P213 CoSi(100) on Fm-3m MgO(100), fit 2
functional: r2SCAN+rVV10 with HSE06 band edges
remark: this method failed a lab check: a barrier's change between two metals on one substrate
φBn: 2.50 eV
φBp: 4.19 eV

P2₁/c Pb₂O₃(101̄) on top of Pbam PbZrO₃(100), coincidence cell 2
functional: r2SCAN+rVV10 with HSE06 band edges
valence band step from PbZrO₃ to Pb₂O₃: -1.04 eV
conduction band step from PbZrO₃ to Pb₂O₃: -2.58 eV

Si/Si0.21875Ge0.78125 on Si(001)
functional: HSE06 with spin–orbit coupling
conduction band step from Si to Si₀.₂₁₈₇₅Ge₀.₇₈₁₂₅: 0.286 eV
valence band step from Si₀.₂₁₈₇₅Ge₀.₇₈₁₂₅ to Si: -0.820 eV
calculated Eg(Si): 1.12 eV
calculated Eg(Si₀.₂₁₈₇₅Ge₀.₇₈₁₂₅): 0.590 eV

Fd3̄m Ge(110)/Pmc2₁ ScAlN₂(110) [wurtzite (10-10)] junction
functional: r2SCAN+rVV10
ideal work of separation (W_sep): 1.44 J/m²
shortest nearest-neighbour distance across the interface: 1.97 Å
interfacial dipole: 1.95 eV

Cmc21 Si2N2O(110) on Pmc21 AlInN2(010) [wurtzite (10-10)]
functional: r2SCAN+rVV10 with HSE06 band edges
valence band step from AlInN₂ to Si₂N₂O: -1.21 eV
conduction band step from AlInN₂ to Si₂N₂O: 2.93 eV

CaSi on Ge(110)
functional: r2SCAN
interface energy E_int: -0.102 J/m²

Re(0001) in contact with ZnO(101̄0) (wurtzite structure)
functional: r2SCAN+rVV10 with HSE06 band edges
φBn: -0.0396 eV

Fm-3m Ir(110) on P4/mmm NbIr(110)
functional: r2SCAN+rVV10
ideal work of separation (W_sep): 6.19 J/m²
shortest nearest-neighbour distance across the interface: 2.47 Å
contact potential across the interface: 0.466 eV

Fm-3m LiCl(100) on Ia-3 Sc2O3(100)
functional: r2SCAN+rVV10 with HSE06 band edges
valence band step from Sc₂O₃ to LiCl: -0.575 eV
conduction band step from Sc₂O₃ to LiCl: 1.63 eV

P6̄m2 WN(0001)/Fm3̄m Rb₂Te(111) junction
functional: r2SCAN+rVV10
shortest nearest-neighbour distance across the interface: 2.73 Å
interfacial dipole: 3.68 eV

film of TiN on InGaAs₂(001)
functional: r2SCAN with HSE06 band edges
remark: this method failed a lab check: a barrier's change between two contacts on one III–V crystal; this method failed a lab check: a barrier's change between two nitrides or other such compounds on Si or Ge
φBn: -0.00701 eV
φBp: 0.526 eV

In₀.₁₈₇₅Ga₀.₈₁₂₅As₀.₅₆₂₅P₀.₄₃₇₅/In₀.₄₃₇₅Al₀.₃₁₂₅Ga₀.₂₅P heterostructure, (001) orientation, at the in-plane lattice constant of GaAs
functional: HSE06 with spin–orbit coupling
conduction band step from In₀.₁₈₇₅Ga₀.₈₁₂₅As₀.₅₆₂₅P₀.₄₃₇₅ to In₀.₄₃₇₅Al₀.₃₁₂₅Ga₀.₂₅P: 0.139 eV
valence band step from In₀.₄₃₇₅Al₀.₃₁₂₅Ga₀.₂₅P to In₀.₁₈₇₅Ga₀.₈₁₂₅As₀.₅₆₂₅P₀.₄₃₇₅: 0.485 eV
calculated Eg(In₀.₁₈₇₅Ga₀.₈₁₂₅As₀.₅₆₂₅P₀.₄₃₇₅): 1.52 eV
calculated Eg(In₀.₄₃₇₅Al₀.₃₁₂₅Ga₀.₂₅P): 2.15 eV

Fm3̄m Xe(100)/P4/mmm K₂PdCl₄(001) junction
functional: r2SCAN+rVV10
ideal work of separation (W_sep): 0.116 J/m²
shortest nearest-neighbour distance across the interface: 3.55 Å
interfacial dipole: 0.325 eV

aluminum containing dissolved palladium at 600 kelvin
functional: r2SCAN
free energy change per solute atom on segregation from the bulk to grain boundaries: -0.352 eV
solute segregation energy at the strongest trapping site: -0.528 eV
solute relaxation volume: -3.66 Å3

Ru(0001) in contact with HfC(001) (rock salt structure)
functional: r2SCAN+rVV10
separation work: 3.48 J/m²
work of adhesion (limited to the metal's work of cohesion): 3.48 J/m²
wetting angle θ: 85.8 deg
equilibrium interfacial distance d0: 2.10 Å

F4̄3m GaAs(110) on top of Amm2 BaTiO₃(010)
functional: r2SCAN+rVV10 with HSE06 band edges
valence band step from BaTiO₃ to GaAs: 3.46 eV
conduction band step from BaTiO₃ to GaAs: 1.25 eV

GeSi₃O₈ (C2)
functional: r2SCAN
shear modulus: 36 GPa
Young's modulus (Y): 63 GPa

Pnnm RuSb₂(110) on top of Pm3̄m SrTiO₃(110)
functional: r2SCAN+rVV10 with HSE06 band edges
valence band step from SrTiO₃ to RuSb₂: 2.61 eV
conduction band step from SrTiO₃ to RuSb₂: -0.200 eV

Fm3̄m SrSe(100)/I4/mmm Ca₄As₂O(001) junction
functional: r2SCAN+rVV10
ideal work of separation (W_sep): 1.23 J/m²
shortest nearest-neighbour distance across the interface: 2.85 Å
interfacial dipole: -0.0879 eV

Pb0.5Ba0.5TiO3/KSb0.5Ta0.5O3 heterostructure, (001) orientation, at the in-plane lattice constant of Pb0.5Ba0.5TiO3
functional: a dielectric-dependent hybrid with spin–orbit coupling
remark: this method failed a lab check: barrier for electrons
conduction band step from Pb0.5Ba0.5TiO3 to KSb0.5Ta0.5O3: 1.18 eV

F4̄3m ZnS(100) on top of F4̄3m AlP(100), coincidence cell 2
functional: r2SCAN+rVV10 with HSE06 band edges
valence band step from AlP to ZnS: -0.198 eV
conduction band step from AlP to ZnS: 0.940 eV

P4/nmm SnO(001) on top of I4₁/a BaWO₄(001)
functional: r2SCAN+rVV10 with HSE06 band edges
valence band step from BaWO₄ to SnO: 3.90 eV
conduction band step from BaWO₄ to SnO: -2.08 eV

amorphous Si2Y2O7 on 4H-SiC
functional: dielectric-dependent PBE0
remark: a learned potential made the glass
calculated dielectric film band gap (Eg): 7.29 eV

P63mc CdBr2(0001) [4H polytype] on F-43m GaAs(111)A, fit 2
functional: r2SCAN+rVV10
ideal work of separation (W_sep): 0.276 J/m²
shortest nearest-neighbour distance across the interface: 3.25 Å
interfacial dipole: -0.353 eV

Fm3̄m CaF₂(110)/F4̄3m CdTe(110) junction
functional: r2SCAN+rVV10
ideal work of separation (W_sep): 0.257 J/m²
shortest nearest-neighbour distance across the interface: 2.26 Å
interfacial dipole: -1.23 eV

Fm3̄m BaF₂(111)/F4̄3m AlP(110) junction
functional: r2SCAN+rVV10
ideal work of separation (W_sep): 1.11 J/m²
shortest nearest-neighbour distance across the interface: 1.78 Å
interfacial dipole: -2.85 eV

Pca2₁ ZrO₂(210) on top of Cmc2₁ Zn₂PN₃(100)
functional: r2SCAN+rVV10 with HSE06 band edges
valence band step from Zn₂PN₃ to ZrO₂: -1.59 eV
conduction band step from Zn₂PN₃ to ZrO₂: -0.297 eV

P6₃mc BeO(0001)A/R3̄c LaAlO₃(0001) junction
functional: r2SCAN+rVV10
ideal work of separation (W_sep): 1.87 J/m²
shortest nearest-neighbour distance across the interface: 1.63 Å
interfacial dipole: 0.745 eV

Fm-3m Ir(110) on Pm-3m HfIr3(110), fit 3
functional: r2SCAN+rVV10
ideal work of separation (W_sep): 7.02 J/m²
shortest nearest-neighbour distance across the interface: 2.66 Å
contact potential across the interface: 0.203 eV

I4̄2d CuAlS₂(101) on top of I4̄2d AgGaS₂(110)
functional: r2SCAN+rVV10 with HSE06 band edges
valence band step from AgGaS₂ to CuAlS₂: 0.330 eV
conduction band step from AgGaS₂ to CuAlS₂: 1.19 eV

Cmcm CrB(111) on Cmcm VB(111)
functional: r2SCAN+rVV10
ideal work of separation (W_sep): 7.12 J/m²
shortest nearest-neighbour distance across the interface: 1.78 Å
contact potential across the interface: 0.395 eV

R3̄m KErS₂(101̄4) on top of C2/c Ta₂O₅(100)
functional: r2SCAN+rVV10 with HSE06 band edges
remark: 4f levels left out
valence band step from Ta₂O₅ to KErS₂: 2.59 eV
conduction band step from Ta₂O₅ to KErS₂: 1.10 eV